[r²SCAN+SOC] Ti3RhPt2 (P4/mmm, tetragonal): electronic density of states near the Fermi level (within about 0.2 eV) = 1.073 states/eV per atom
[rMS-RPBEl] RuSe2 (C2/m), sheet, 2 layers: calculated direct band gap = 0.888 eV
[r2SCAN] MnCo2Al (Fm-3m, cubic), Ni-for-Co substitution (NiCo), 25% Ni doping: electronic density of states near the Fermi level (within about 0.4 eV) = 0.413 states/eV per atom, spin polarization around the Fermi energy = 48.79 %, total spin magnetic moment of the cell = 9.031 μ_B, largest single-site spin moment (m_max) = 3.014 μ_B
[r2SCAN] Mg2Ga4SnGeN8 (Amm2): mean atomic volume = 12.2 Å³ per atom